First-principles data

## Ba2Pd4InBi3 (space group P-4m2)
r²SCAN+rVV10 results
(ρλ)_max (worst transport axis): 42.1 ×10⁻¹⁶ Ω m²

## Mg4N8Ta3Ti (space group R-3m)
r²SCAN results
ε2^inter(0.5 eV): 2.4
ε2^inter(0.75 eV): 0.77
ε2^inter(1 eV): 0.47
ε2^inter(1.25 eV): 0.36
ε2^inter(1.5 eV): 0.39
ε2^inter(2 eV): 0.20

## Ir3MnRh12 (space group P4/mmm)
r²SCAN results
magnetic moment per atom: 0.00 Bohr magnetons per atom

## Cr2GaMn3 (space group P4/mmm)
r²SCAN results
CIE L*: 72
a*: 4
b*: 0.00
chroma C*: 4

## CSiZr3 (space group Cmcm)
r²SCAN results
ε2^inter(3 eV): 12
ε2^inter(5 eV): 8.9

## CSZr2 MAX phase (space group P63/mmc)
r²SCAN results
number of 4d electrons per zirconium atom in filled states: 2.9
EF-referenced center of mass of the occupied Zr 4d partial DOS: -3.67 eV
number of 2p electrons per carbon atom in filled states: 3.3
EF-referenced center of mass of the occupied C 2p partial DOS: -3.59 eV
number of 3p electrons per sulfur atom in filled states: 4.6
EF-referenced center of mass of the occupied S 3p partial DOS: -5.21 eV

## CuMn2Rh (space group Pmm2)
r²SCAN results
(ρλ)_max (worst transport axis): 35.7 ×10⁻¹⁶ Ω m²
degree of transport spin polarisation: 32 %

## Au2GeInLa (space group P4/nmm)
r²SCAN results
mean Bader charge on lanthanum atoms: 1.65 e
mean Bader charge on gold atoms: -1.00 e
mean Bader charge on indium atoms: 0.35 e
mean Bader charge on germanium atoms: 0.00 e

## Cl5CoHgK (space group C2/c)
r²SCAN+U+rVV10 results
heat of formation: -1.23 eV atom⁻¹

## Ga2LaMg3 (space group C2/m)
r²SCAN results
remark: metallic, and in good metals electrons carry most of the heat
electronic thermal conductivity from the Wiedemann–Franz law at 300 K: 20 W/(m K)
ratio of bulk modulus to shear modulus: 1.54
speed of sound (longitudinal): 4.88 km/s
transverse elastic wave velocity vt: 2.88 km/s
Debye velocity: 3.19 km/s
characteristic Debye temperature Θ: 334 K
minimal lattice thermal conductivity (k_min): 0.73 W/(m K)

## Br8InTi2 (space group C2/m)
r²SCAN+U+rVV10 results
NN Ti–Br separation: 2.36 Å
NN In–Br separation: 2.92 Å

## AtS4Ta (space group P-1)
r²SCAN+rVV10 results
Ta-5d N(EF) per eV per Ta atom: 0.073
S-3p N(EF) per eV per S atom: 0.010
At-6p N(EF) per eV per At atom: 0.079